Formula, Symmetry, Case, Method, "ρph(77 K) from Ziman's formula (r2SCAN, with any SOC correction) [μΩ·cm]"
Ta4C3 (tantalum carbide), "P63/mmc, #194", spin-orbit: if heavy, "the Boltzmann equation for a metal (r2SCAN, scaled by Ziman's formula, with PBEsol's spin-orbit correction)", 3.90